Calculated properties

When CaPtAg in Cmcm, no. 63 is calculated with r2SCAN, the bare plasma frequency ωpl is 5.39 eV, the Fermi velocity vF (rms) is 8.93 ×10⁵ m/s, the ρλ is 15.5 ×10⁻¹⁶ Ω m², the minimum plasma energy ħω_p is 3.97 eV, the plasma frequency along the direction where it is highest is 6.39 eV and the resistivity × MFP along the best axis is 11.6 ×10⁻¹⁶ Ω m².
We ran r2SCAN on Mg2Pt4Cu2B in I4/mmm and found that its bare plasma frequency ωpl is 5.06 eV, its Fermi velocity vF (rms) is 7.85 ×10⁵ m/s, its ρλ is 15.8 ×10⁻¹⁶ Ω m², its minimum plasma energy ħω_p is 4.86 eV, its plasma frequency along the direction where it is highest is 5.44 eV and its resistivity × MFP along the best axis is 13.3 ×10⁻¹⁶ Ω m².